First-principles data

bare TiN (100) substrate, C atom (bonded to H and 2 C; one of 5 alike) of intact adsorbed PhSH, adsorbed at an areal density of 0.86/nm² by RPBE ΔSCF on r²SCAN+rVV10 geometries (remark: not checked against measurements) => core-level C 1s binding-energy shift (relative to C bonded to H and 2 C in gaseous PhSH, a mean over 5 such atoms, after adding the adsorbate-free surface's work function) -2.59 eV
aqueous Si(OH)$_3$-N(CH$_3$)SiH$_3$ + OH⁻ reaction (Si–N cleavage, SiCN cluster model), microsolvated by 3 extra waters, 1 mol/L etchant, associative route by r²SCAN-D4/SMD//B3LYP-D4 (remark: this method missed its lab check) => G(reactant complex) − G(separated reactants) at 25 °C -19.5 kJ/mol, Gibbs free energy of the first transition state (Si-O bond formation) relative to the separated reactants at 25 °C 43.1 kJ/mol, ΔG of the first intermediate (adduct) vs. separated reactants at 25 °C 21.7 kJ/mol, relative Gibbs energy of TS2 (hydrogen transfer, 25 °C, separated reactants as zero) 32.9 kJ/mol, relative Gibbs energy of the adduct INT2 (25 °C, separated reactants as zero) 18.4 kJ/mol, ΔG(TS3, Si–N cleavage) vs. separated reactants at 25 °C 26.7 kJ/mol
2H-MoS2 [P63/mmc], Nb on Mo's site next to O on S's site, 2H polytype, at the measured lattice, charge -1, atom: Mo with 1 O at 2.07 Å and 5 S at 2.39 to 2.41 Å, 2.1 Å from the defect by r²SCAN ΔSCF (remark: such values missed their lab check, which had only other elements) => ΔE$_B$(Mo 3d) relative to the perfect crystal -0.27 eV, Mo 3d initial-state CLS vs. defect-free bulk -0.26 eV, final-state contribution to the Mo 3d core-level shift relative to the perfect crystal -0.01 eV
otherwise hydrogen-covered germanium (001)-(2×1) surface, reaction BCl2* + H* → BCl* + HCl(g) (elimination from an adsorbed fragment; the group's Cl leaves with the other site's H, and its B atom bonds to that site) at the two atoms of one dimer (Ge-BCl2 and Ge-H), cell cross-section 2.56 nm² parallel to the surface by r²SCAN+rVV10 (remark: other bonds change too) => product-state bond length of the newly formed B–Ge bond 2.01 Å
a bilayer of SnSSe (S-Sn-Se from the bottom) on GaSe in AbbA CbA stacking, sites lettered from the bottom, anions in capitals, strained to a common lattice by optB86b-vdW (remark: not checked against measurements) => dipole potential step (upper vacuum relative to lower vacuum) 164.9 mV, interlayer shear mode (SM) frequency for rigid layers 17.5 1/cm, interlayer breathing frequency ω$_{LB}$ in the rigid-layer model 26.4 1/cm
bixbyite-type Y$_2$O$_3$(111) prehydroxylated with 3.1 OH/nm² in bridge sites, after uptake of 2.1 HCl/nm², removal of one surface atom as YCl3(g), simulation cell with a 1.94 nm² cross-section parallel to the surface by RPBE//r²SCAN+rVV10 (remark: not checked against measurements; a rebuilt layer, which a real surface needn't reach; an upper bound) => removal energy at the easiest site found, with any ligands taken from the surface 5.58 eV
Si$_4$O$_5$N$_2$/Si(001) stack, N atom (bonded to 3 Si at 1.71 to 1.93 Å; 4.2 Å from the defect's centre; 4.1 Å into the amorphous Si4O5N2 from the other interface) at a Si dangling bond (backed by two N and one O) with added O (charge -1; 2.7 Å into the amorphous Si4O5N2 from the interface) in a stack by r²SCAN ΔSCF on HSE06 geometries (remark: atoms' shifts narrowly missed their lab check; one small model of the interface) => N 1s binding energy shift relative to the average inside the defect-free amorphous Si$_4$O$_5$N$_2$ -1.74 eV
Rh$_2$Si [Pnma, no. 62], (100) surface plane, Co2Si-type structure, axes b < a < c, 16.4 Å slab, relaxed in the 1×1 cell, cut between atomic planes 0.72 Å apart, with Rh outermost on both sides, on one of the slab's two faces, for the outermost Rh atom by r²SCAN => surface-normal shift from the bulk lattice site (positive toward the vacuum, lower of 2 different values) -0.28 Å, surface-normal relaxation from the bulk site, positive outward, greater of 2 distinct values -0.04 Å, in-plane displacement from the bulk position, smallest of 2 distinct values 0.09 Å, in-plane displacement from the bulk position, larger of its 2 distinct values 0.12 Å, q$_{Bader}$ (lower of 2 distinct values) -0.63 e, Bader charge (higher of 2 distinct values) -0.43 e
hydroxylated α-Al2O3(0001), with 15.3 bridging OH per nm², reaction O-H* + (O)2HfCl2* → (O)3HfCl* + HCl (later ligand exchange; following O-H* + HfCl4 → O-HfCl3* + HCl and then O-H* + O-HfCl3* → (O)2HfCl2* + HCl; the grafted Hf is bonded to two O and one OH of the surface), 1.37 nm² cell by HSE06-D3(BJ)//r²SCAN+rVV10 (remark: r2SCAN+rVV10 missed its lab check on barriers; a lower path may exist; may be largely strain; the path ends above the lowest product, and the step's own rise may be far lower; the saddle may be that of another motion) => overall kinetic barrier for reaction and desorption (largest cumulative climb between any state and a later one) 2.40 eV
monolayer SnSiSeTe adopting the SnS structure, with Si and Se located above Sn and Te, coherent polarization switching at fixed lattice, s = path length over all atoms by r²SCAN+rVV10 (remark: not checked against measurements) => off-centre displacement of the metal atoms along the armchair axis at s = 0.26 Å 0.57 Å, off-centre displacement of the metal atoms along the armchair axis at s = 0.49 Å 0.42 Å, off-centre displacement of the metal atoms along the armchair axis at s = 0.72 Å 0.23 Å, off-centre displacement of the metal atoms along the armchair axis at s = 0.99 Å 0.10 Å, off-centre displacement of the metal atoms along the armchair axis at s = 1.26 Å -0.09 Å, off-centre displacement of the metal atoms along the armchair axis at s = 1.55 Å -0.32 Å
a-C:H with a hydrogen content of 36 at.% (simulation cell C$_{96}$H$_{54}$), reaction C-C + HBr → C-Br + H-C of one molecule with one C-C bond, reaction at one typical bond 1.58 Å long, with 2 H and 2 C around the attacked carbon and 1 H and 3 C around the outgoing one, whose remaining bonds lie 101°, 106° and 113° from the reacting bond by PBE0-D3(BJ) on r²SCAN+rVV10 geometries (remark: the glass is a bond-switching model) => calculated gamma-point energy gap of the simulation cell before exposure to the molecule 4.30 eV, calculated HOMO–LUMO gap of the reactant-complex cell at Γ 4.31 eV, calculated band gap E$_g$ of the simulation cell (Γ point, product) 4.16 eV
hydroxylated m-HfO$_2$(001) at a bridging OH coverage of 7.6 nm⁻², Br atom (bonded to Hf of the surface; accepting 3 H bonds from O) of reacted HBr (split into Br (on Hf) and H (on O)), adsorbed at an areal density of 0.95/nm² by r²SCAN on r²SCAN+rVV10 geometries (remark: other products may be lower) => Bader effective charge of bromine in the ground state -0.70 e, final-state Bader charge of Br, including the core-hole charge 0.06 e, screening electrons gained by the adsorbate with the core hole (Bader count, which overstates charge transfer) 0.23
bilayer of α-In2Se3-type Al2Se3 (fourfold side down) on α-In2Se3-type Al2Se3 (fourfold side up) sliding from AcBbA BaAcB to AcBbA CbBaC stacking, sites labeled bottom to top, uppercase for anions and lowercase for cations by r²SCAN+rVV10 (remark: not checked against measurements) => fixed lattice constant (a = a$_{monolayer}$) 3.748 Å, absolute value of the vacuum potential step across an isolated α-In$_2$Se$_3$-type Al$_2$Se$_3$ layer held at this lattice 1.949 V, interlayer binding energy (in AcBbA CbBaC stacking) 14.86 meV/Å², peak interlayer shear stress (out of AcBbA CbBaC stacking) 263 MPa
the aqueous cleavage of the Al-O bond of [Al(OH)3-OSi(OH)3]⁻ (a cluster model of a silicate of Al) by H2O2 (keeping its O-O bond), 3 further explicit waters, etchant at 1 mol/L, a path on which the metal first binds the new group by ωB97M-V/SMD//B3LYP-D4 (remark: this method missed its lab check; the metal has fewer neighbors than in many solids, so may react far more easily than its film; the metal may hold too few waters; ωB97M-V's barriers on metals are below measured ones; forms with a further bridge, which can be much lower, were left out) => log10 of the per-bond transition state theory rate in s⁻¹ at 25 °C in 1 M etchant 0.1
vacant O site near the interface of the HfO$_2$/SiO$_2$ stack on the (001) face of Si, 2.8 Å deep in a-HfO$_2$, measured from interface 3, the 2nd SiO$_2$/HfO$_2$ interface, 4-fold Hf-coordinated site by HISS (remark: one site in one model; the defect moves or rebonds away from this site; a lower structure may be missing; the same calculation in HSE06 missed its lab check) => E(+2/0) − E$_V$, with E$_V$ of Si 0.92 eV
amorphous In-Ga-Zn-O (In:Ga:Zn = 2:3:1), O atom (bonded to 1 In, 2 Ga and 1 Zn at 1.88 to 2.54 Å), defect-free, melt-quenched sample 7 by r²SCAN (remark: such values missed their lab check; a learned potential made the glass) => ¹⁷O C_Q -2.06 MHz, asymmetry η$_Q$ of the quadrupole coupling tensor 0.15
Sc-terminated ScSi(010) with one Si atom 0.4 Å below the surface replaced by S, lattice constants c < a < b, S shifts off the site in the relaxed structure by RPBE on rescaled rev-vdW-DF2 geometries (remark: the same calculation in rev-vdW-DF2 missed its lab check on pure metals; reference state: run without spin, though it may be magnetic) => segregation energy ΔE$_{seg}$ referenced to a like site 5.4 Å beneath the surface (negative values favour this site) -1.42 eV
O vacancy plus N close to the interface between amorphous HfO$_2$ and a WS$_2$ monolayer, 1.1 Å into the a-HfO$_2$ from interface 1 by HSE06+D3(BJ) (remark: one site in one model; shallow levels aren't counted; the defect moves or rebonds away from this site; a more oxidized form may be more stable) => stable defect charge at E$_F$ = E$_V$ of 1L-WS$_2$ 3 e, energetically favored charge state for a Fermi energy at the bottom of the conduction band of single-layer WS$_2$ -1 e
Ga-Zn-O in the amorphous phase (Ga:Zn at. ratio 1:5), H atom (neighbours Zn at 1.59 Å (which has 3 O), Zn at 1.88 Å (4 O); nearest O at 2.56 and 2.62 Å) at an O vacancy holding one H (charge 0; as H on metal; the missing O was bonded to 4 Zn; nearest metals Zn at 1.9 Å, Zn at 1.9 Å, Zn at 2.2 Å, Zn at 2.7 Å and Zn at 2.9 Å) by r²SCAN (remark: not checked against measurements; a learned potential made the glass; it may ionize in a larger cell; this form is never the stable one in HSE06) => ¹H a$_{iso}$ 59.4 MHz, ¹H A-tensor principal value (smallest by absolute value) 56.0 MHz, middle eigenvalue of the ¹H hyperfine matrix (ordered by magnitude) 56.3 MHz, ¹H hyperfine interaction along the principal axis of strongest coupling 66.0 MHz
Sb substitutional at the Se site of freestanding single-layer GaSe by r²SCAN+rVV10 (remark: not checked against measurements) => q = 0 formation energy w.r.t. solid Sb and solid Se 2.38 eV
interstitial C near the interface of SiO2 on the polar faces of 4H-SiC (model 3), 5.0 Å into the amorphous SiO2 from interface 2, the C face, (000-1), of 4H-SiC against SiO2, bonded to 1 O + 1 Si at charge +2, bonded to 1 O + 2 Si at charge -2 by HSE06 (remark: one site in one model; includes a wider rearrangement of the stack; not converged with the cell's size; this method missed its lab check) => +2/0 CTL referenced to the 4H-SiC VBM 0.23 eV, +2/0 charge-transition level with respect to the 4H-SiC CBM, positive below it 2.90 eV, thermodynamic transition level ε(+2/0) relative to the valence band maximum of amorphous SiO$_2$ 2.73 eV, trap level (+2/0) below E$_C$ of a-SiO$_2$ 4.74 eV
clean Ru(0001), one impact of a neutral 15 eV Ar atom, normal incidence, impact line 0.77 Å from a top Ru atom and 1.30 Å from another Ru atom 2.0 Å below the top, slab at 0 K by r²SCAN molecular dynamics (remark: not checked against measurements; one trajectory, not a mean) => number of broken bonds remaining in the slab 0.00
GaAs [F-43m], interstitial F at the As core of the 30° Shockley partial, Burgers vector 1/6⟨112⟩, line along ⟨110⟩, glide plane (111), core structure: glide set, with its core atoms paired along the line, one defect per 16.0 Å of line by r²SCAN (remark: this method missed its lab check in Si; includes the potential of a charged line, which depends on the cell) => segregation energy to the dislocation for charge state -1, sign chosen so that positive means attraction 1.14 eV
hydroxylated α-cristobalite SiO$_2$(101) (single silanols, 4.9 OH/nm²), band of the torsion of OH bonded to Si (one mode per cell) at the reacting site after the step O-H* + Hf(MeCp)2Me(OMe) → O-Hf(MeCp)Me(OMe)* + MeCpH, cell covering 1.6 square nanometres by PBEsol (remark: not checked against measurements; the product may have lower forms; rough, from few k-points) => IR intensity per cell summed over both in-plane directions 32 km/mol